- Sm2Ga2Te in R-3m, (01-15) surface: r²SCAN+rVV10 surface energy 1.01 J/m²
- Cu2MnTe3(111) in Fdd2, no. 43: DFT-r2SCAN surface energy 0.30 J/m²
- Ag8Cd(001) in I4/mmm, no. 139: DFT-r2SCAN surface energy 0.99 J/m²
- stannite Cu2ZnGeTe4(102): r²SCAN+rVV10 surface energy 0.53 J/m²
- Na3BP2(11-1) in P21/c, no. 14: DFT-r2SCAN surface energy 0.36 J/m²
- Zr4NiCu(001) in I422, no. 97, no spin: DFT-r2SCAN surface energy 1.87 J/m²
- monoclinic zirconium oxide(110): DFT-r2SCAN surface energy 1.46 J/m² [experimental value: ZrO2 (monoclinic, P21/c): mean surface energy = 2.9 J/m² (surface enthalpy, hydrated surface, averaged over facets, calorimetry on nanoparticles)]
- ZrAuGa(10-13) in P-6m2, no. 187: DFT-PBEsol surface energy 1.70 J/m²
- RbNaCd3O4(10-2) in Cm, no. 8: DFT-r2SCAN (remark: may be polar) surface energy 0.59 J/m²
- Ca2HoTaO6(11-3) in P21/c, no. 14: DFT-r2SCAN surface energy 1.34 J/m²
- BaGaF5 in P212121, (110) surface: DFT-r2SCAN surface energy 0.38 J/m²
- Ca3Zr2O7(311) in Cmcm, no. 63: DFT-r2SCAN surface energy 1.27 J/m²
- MnCoAl2(110) in P4/mmm, no. 123: DFT-r2SCAN surface energy 1.98 J/m²
- LiScS2 in R-3m, (10-17) surface: DFT-r2SCAN surface energy 0.52 J/m²
- TlBiP2Se6(011) in P21/c, no. 14: r²SCAN+rVV10 (remark: perhaps lowered by a distortion) surface energy 0.34 J/m²
- MnFe14Ga in Cmmm, (011) surface: DFT-r2SCAN surface energy 2.20 J/m²
- ZrGe (zirconium monogermanide) in Pm-3m, no. 221, (211) face: DFT-r2SCAN (remark: perhaps lowered by a distortion) surface energy 0.39 J/m²
- Co2ZnSi(103) in P4/mmm, no. 123: DFT-r2SCAN surface energy 1.99 J/m²
- YGe3(170) in Cmcm, no. 63: DFT-r2SCAN surface energy 0.92 J/m²
- Hf3Ti2Al3(01-15) in R-3m, no. 166: DFT-r2SCAN surface energy 1.93 J/m²
- CaAgPO4(111) in Cmcm, no. 63: DFT-r2SCAN surface energy 0.71 J/m²
- K3SbO4(10-1) in P2/c, no. 13: r²SCAN+rVV10 surface energy 0.46 J/m²
- In3GaP4 in I-42m, (102) surface: DFT-r2SCAN surface energy 0.75 J/m²
- Nb2CH in P3m1, (10-11) surface: DFT-r2SCAN surface energy 1.82 J/m²